Simulation summary

a-C:H with 36 at.% H (modeled as C96H54), reaction C=C + NH3 → C(NH2)-CH of one molecule with one C=C bond, at one 1.35 Å bond picked for a low transition state and for a low product, with the attacked C bonded to 1 H and 2 C, and the double bond's other C to 1 H and 2 C at angles of 118° and 126° to the bond, before the molecule comes | r2SCAN+rVV10 (remark: the glass is a bond-switching model) | Bader effective charge of the C being attacked -0.13 e | Bader charge, other C of the double bond 0.01 e